- second transition state (TS2) for breaking the Si-N bond of the Si3N4 model cluster Si(NHSiH$_3$)$_3$-NH$_2$ with HF$_2$⁻(aq), 3 further explicit waters, etchant at 1 mol/L, associative path; at this point: Si-N breaks: ωB97M-V/SMD//B3LYP-D4 Wiberg index of the scissile Si–N bond to the leaving group 0.13, partial charge on the central Si from IAO population analysis 1.81 e, IAO partial charge of the leaving nitrogen atom -0.83 e
- first intermediate in the aqueous cleavage of the Si-N bond of Si(OH)3-NH2 (a cluster model of silicon nitride) by F⁻, 2 further explicit waters, etchant at 1 mol/L, associative path; at this point: adduct: ωB97M-V/SMD//B3LYP-D4 Wiberg index of the scissile Si–N bond to the leaving group 0.71, partial charge on the central Si from IAO population analysis 1.86 e, IAO partial charge of the leaving nitrogen atom -1.01 e, bond order (Wiberg) of the new Si–F linkage 0.45
- the second transition state in the aqueous cleavage of the Si-N bond of Si(CH3)(NH2)2-NHSiH3 (a cluster model of SiCN) by H3PO4, 3 further explicit waters, etchant at 1 mol/L, associative path; at this point: 2 H transfers: ωB97M-V/SMD//B3LYP-D4 Wiberg index of the scissile Si–N bond to the leaving group 0.80, partial charge on the central Si from IAO population analysis 1.66 e, IAO partial charge of the leaving nitrogen atom -1.16 e
- third intermediate in the aqueous cleavage of the Si-N bond of Si(NH2)3-NHSiH3 (a cluster model of silicon nitride) by HF with H3O⁺, 3 further explicit waters, etchant at 1 mol/L, its parts already together, associative path; at this point: adduct: ωB97M-V/SMD//B3LYP-D4 Wiberg index of the scissile Si–N bond to the leaving group 0.68, partial charge on the central Si from IAO population analysis 1.78 e, IAO partial charge of the leaving nitrogen atom -1.19 e
- third saddle point on the path by which the HF$_2$⁻ anion cleaves the Si–N bond of the silicon nitride model compound Si(OH)$_2$F-NHSiH$_3$ in water, 3 further explicit waters, etchant at 1 mol/L, associative path; at this point: Si-N breaks: ωB97M-V/SMD//B3LYP-D4 Wiberg index of the scissile Si–N bond to the leaving group 0.22, partial charge on the central Si from IAO population analysis 1.98 e, IAO partial charge of the leaving nitrogen atom -0.98 e
- fourth transition state in the aqueous cleavage of the Si-N bond of Si(OSiH3)2(OH)-NHSiH3 (a cluster model of silicon oxynitride) by F⁻, 3 further explicit waters, etchant at 1 mol/L, associative path; at this point: Si-N breaks: ωB97M-V/SMD//B3LYP-D4 Wiberg index of the scissile Si–N bond to the leaving group 0.23, partial charge on the central Si from IAO population analysis 1.87 e, IAO partial charge of the leaving nitrogen atom -0.96 e
- the second transition state in the aqueous cleavage of the Si-N bond of SiH3-NHSiH3 (a cluster model of hydrogen-rich nitride or polysilazane) by HF with H3O⁺, 3 further explicit waters, etchant at 1 mol/L, its parts already together, associative path; at this point: Si-N breaks: ωB97M-V/SMD//B3LYP-D4 Wiberg index of the scissile Si–N bond to the leaving group 0.08, partial charge on the central Si from IAO population analysis 1.06 e, IAO partial charge of the leaving nitrogen atom -1.01 e
- silicon nitride cluster model Si(NH$_2$)$_2$F-NHSiH$_3$ at the first transition state of its HF-facilitated Si–N hydrolysis in water, 3 further explicit waters, etchant at 1 mol/L, associative path; at this point: Si-O forms: ωB97M-V/SMD//B3LYP-D4 Wiberg index of the scissile Si–N bond to the leaving group 0.82, partial charge on the central Si from IAO population analysis 1.86 e, IAO partial charge of the leaving nitrogen atom -1.20 e, Si-O Wiberg bond order (forming bond) 0.15
- fourth transition state in the aqueous cleavage of the Si-N bond of Si(NH2)2F-NH2 (a cluster model of silicon nitride) by acid hydrolysis with H3O⁺, 3 further explicit waters, etchant at 1 mol/L, associative path; at this point: Si-O forms: ωB97M-V/SMD//B3LYP-D4 (remark: the vibrations don't confirm a saddle) Wiberg index of the scissile Si–N bond to the leaving group 0.47, partial charge on the central Si from IAO population analysis 1.83 e, IAO partial charge of the leaving nitrogen atom -0.75 e, Si-O Wiberg bond order (forming bond) 0.23
- third transition state in the aqueous cleavage of the Si-N bond of Si(NH2)2F-NHSiH3 (a cluster model of silicon nitride) by water, 2 further explicit waters, in pure water, associative path; at this point: H transfer: ωB97M-V/SMD//B3LYP-D4 Wiberg index of the scissile Si–N bond to the leaving group 0.52, partial charge on the central Si from IAO population analysis 1.82 e, IAO partial charge of the leaving nitrogen atom -1.02 e
- the fifth intermediate in the aqueous cleavage of the Si-N bond of Si(NH2)3-NHSiH3 (a cluster model of silicon nitride) by HF with H3O⁺, 3 further explicit waters, etchant at 1 mol/L, its parts already together, associative path; at this point: adduct: ωB97M-V/SMD//B3LYP-D4 Wiberg index of the scissile Si–N bond to the leaving group 0.43, partial charge on the central Si from IAO population analysis 1.77 e, IAO partial charge of the leaving nitrogen atom -0.92 e
- second intermediate in the aqueous cleavage of the Si-N bond of Si(NHSiH3)(OSiH3)(OH)-NHSiH3 (a cluster model of silicon oxynitride) by HF2⁻, 3 further explicit waters, etchant at 1 mol/L, associative path; at this point: adduct: ωB97M-V/SMD//B3LYP-D4 Wiberg index of the scissile Si–N bond to the leaving group 0.77, partial charge on the central Si from IAO population analysis 1.83 e, IAO partial charge of the leaving nitrogen atom -1.18 e, bond order (Wiberg) of the new Si–F linkage 0.47
- transition state 1 of the aqueous Si(OH)$_2$F-NHSiH$_3$ + HF reaction (Si-N cleavage, silicon nitride cluster model), 3 further explicit waters, etchant at 1 mol/L, associative path; at this point: Si-F forms and 2 H transfers: ωB97M-V/SMD//B3LYP-D4 Wiberg index of the scissile Si–N bond to the leaving group 0.74, partial charge on the central Si from IAO population analysis 1.93 e, IAO partial charge of the leaving nitrogen atom -1.19 e, Si-F Wiberg bond order (forming bond) 0.14
- second intermediate in the aqueous cleavage of the Si-N bond of Si(OH)3-N(SiH3)2 (a cluster model of silicon nitride) by HF with H3PO4, 3 further explicit waters, etchant at 1 mol/L, its parts already together, associative path; at this point: adduct: ωB97M-V/SMD//B3LYP-D4 Wiberg index of the scissile Si–N bond to the leaving group 0.72, partial charge on the central Si from IAO population analysis 1.88 e, IAO partial charge of the leaving nitrogen atom -1.33 e, bond order (Wiberg) of the new Si–F linkage 0.49
- first intermediate (IM1) in the aqueous reaction of the OH⁻ ion with Si(NHSiH$_3$)F$_2$-NHSiH$_3$ (silicon nitride cluster model, Si-N cleavage), 3 further explicit waters, etchant at 1 mol/L, associative path; at this point: adduct: ωB97M-V/SMD//B3LYP-D4 Wiberg index of the scissile Si–N bond to the leaving group 0.70, partial charge on the central Si from IAO population analysis 1.85 e, IAO partial charge of the leaving nitrogen atom -1.18 e, bond order (Wiberg) of the new Si–O linkage 0.66
- the second transition state in the aqueous cleavage of the Si-N bond of Si(CH2SiH3)(OH)2-NHSiH3 (a cluster model of SiCN) by HF with H3O⁺, 3 further explicit waters, etchant at 1 mol/L, its parts already together, associative path; at this point: Si-N breaks: ωB97M-V/SMD//B3LYP-D4 Wiberg index of the scissile Si–N bond to the leaving group 0.10, partial charge on the central Si from IAO population analysis 1.88 e, IAO partial charge of the leaving nitrogen atom -1.00 e
- fourth transition state in the aqueous cleavage of the Si-N bond of Si(NHSiH3)2(OH)-NHSiH3 (a cluster model of silicon nitride) by water (helped by H3PO4), 3 further explicit waters, etchant at 1 mol/L, associative path; at this point: 2 H transfers: ωB97M-V/SMD//B3LYP-D4 Wiberg index of the scissile Si–N bond to the leaving group 0.42, partial charge on the central Si from IAO population analysis 1.73 e, IAO partial charge of the leaving nitrogen atom -0.92 e
- first intermediate in the aqueous cleavage of the Si-N bond of Si(OSiH3)2(OH)-NHSiH3 (a cluster model of silicon oxynitride) by OH⁻, 3 further explicit waters, etchant at 1 mol/L, associative path; at this point: adduct: ωB97M-V/SMD//B3LYP-D4 Wiberg index of the scissile Si–N bond to the leaving group 0.73, partial charge on the central Si from IAO population analysis 1.80 e, IAO partial charge of the leaving nitrogen atom -1.18 e
- Si(OH)$_3$-NH$_2$ (silicon nitride cluster model) + H2O at the first intermediate of H$_2$SO$_4$-assisted Si-N cleavage in aqueous solution, 3 further explicit waters, etchant at 1 mol/L, its parts already together, associative path; at this point: adduct: ωB97M-V/SMD//B3LYP-D4 Wiberg index of the scissile Si–N bond to the leaving group 0.45, partial charge on the central Si from IAO population analysis 1.87 e, IAO partial charge of the leaving nitrogen atom -0.76 e
- first transition state in the aqueous cleavage of the Si-N bond of Si(OH)3-NH2 (a cluster model of silicon nitride) by acid hydrolysis with H3O⁺, 2 further explicit waters, etchant at 1 mol/L, associative path; at this point: Si-O forms: ωB97M-V/SMD//B3LYP-D4 Wiberg index of the scissile Si–N bond to the leaving group 0.54, partial charge on the central Si from IAO population analysis 1.92 e, IAO partial charge of the leaving nitrogen atom -0.79 e, Si-O Wiberg bond order (forming bond) 0.07
- aqueous SiH(OH)2-NHSiH3, before any attack on the bond shown by the dash: ωB97M-V/SMD//B3LYP-D4 Wiberg index of the scissile Si–N bond to the leaving group 0.79, partial charge on the central Si from IAO population analysis 1.65 e, IAO partial charge of the leaving nitrogen atom -1.21 e, HOMO energy -9.888 eV, orbital energy of the possibly diffuse LUMO 0.871 eV
- transition state of the second step of aqueous silicon–nitrogen bond cleavage by HF in the silicon nitride model compound Si(OH)$_3$–NH$_2$, 3 further explicit waters, etchant at 1 mol/L, associative path; at this point: Si-N breaks: ωB97M-V/SMD//B3LYP-D4 Wiberg index of the scissile Si–N bond to the leaving group 0.14, partial charge on the central Si from IAO population analysis 1.96 e, IAO partial charge of the leaving nitrogen atom -0.83 e
- second intermediate in the aqueous cleavage of the Si-N bond of SiH(NH2)2-NHSiH3 (a cluster model of hydrogen-rich nitride or polysilazane) by HF2⁻, 3 further explicit waters, etchant at 1 mol/L, associative path; at this point: adduct: ωB97M-V/SMD//B3LYP-D4 Wiberg index of the scissile Si–N bond to the leaving group 0.59, partial charge on the central Si from IAO population analysis 1.56 e, IAO partial charge of the leaving nitrogen atom -1.15 e
- first intermediate in silicon nitride etching by aqueous H$_3$PO$_4$, modeled as Si-N cleavage in the Si(OH)F$_2$-NHSiH$_3$ cluster, 3 further explicit waters, etchant at 1 mol/L, associative path; at this point: adduct: ωB97M-V/SMD//B3LYP-D4 Wiberg index of the scissile Si–N bond to the leaving group 0.79, partial charge on the central Si from IAO population analysis 1.92 e, IAO partial charge of the leaving nitrogen atom -1.19 e